W2TiMoSi4 [Pmm2], neutral Ti vacancy defect (Vac_Ti) (next to 6 Si, 2 Ti and 4 W), 32-atom host supercell, chemical potentials taken from the elemental phases
functional: r2SCAN
formation energy: 2.19 eV

Zr2Sn2PtS10 [P3m1], neutral S vacancy (site 7 of 10), 45-atom cell, from the pure elements
functional: LDA
remark: doubtful: it includes the strain energy of another functional's geometry
formation energy: 1.69 eV

PtNb2Se6 [C2/m], neutral Se vacancy (site 3 of 3), 27-atom cell, from the pure elements
functional: PBEsol
remark: doubtful: it includes the strain energy of another functional's geometry
formation energy: 1.89 eV

Ag4Br3I [I-42m], neutral I vacancy defect (Vac_I), 32-atom host supercell, chemical potentials taken from the elemental phases
functional: PBEsol
remark: doubtful: the cell, or its vacuum, may be too small for this result
formation energy: 2.17 eV

Sc2ZrIr9 [P4/mmm], neutral Ir vacancy defect (Vac_Ir) (site 3 of 4), 24-atom host supercell, chemical potentials taken from the elemental phases
functional: PBEsol
formation energy: 2.59 eV

Ba8Sr2Ca [P-1], neutral Sr vacancy, 33-atom cell, from the pure elements
functional: r²SCAN+SOC
remark: doubtful: it includes the strain energy of another functional's geometry
formation energy: 1.10 eV

GaAl2N2P [P3m1], neutral N vacancy (next to 1 Al and 3 Ga), 24-atom cell, from the pure elements
functional: r²SCAN+SOC
formation energy: 3.12 eV

Sr3ScTa2O9 [P-3m1], neutral antisite Sc on the Sr sublattice (Sc_Sr) (site 1 of 2), 30-atom host supercell, chemical potentials taken from the elemental phases
functional: PBEsol
formation energy: 3.25 eV

Pb8Se3Te5 [P-4m2], neutral Te self-interstitial (Te_i), 32-atom host supercell, chemical potentials taken from the elemental phases
functional: PET-OMat-S (machine-learned potential)
formation energy: 1.48 eV

HfTi2O6 [P1], neutral O vacancy (site 3 of 6), 36-atom cell, from the pure elements
functional: r2SCAN
formation energy: 4.93 eV

Zr6PtGe2 [P31m], neutral antisite Pt on the Ge sublattice (Pt_Ge), 27-atom host supercell, chemical potentials taken from the elemental phases
functional: rev-vdW-DF2
remark: doubtful: it includes the strain energy of another functional's geometry
formation energy: 0.46 eV

Pb3CdSn2Te6 [Pm], neutral Sn vacancy defect (Vac_Sn) (site 1 of 2), 24-atom host supercell, chemical potentials taken from the elemental phases
functional: TM
remark: doubtful: it includes the strain energy of another functional's geometry
formation energy: 1.10 eV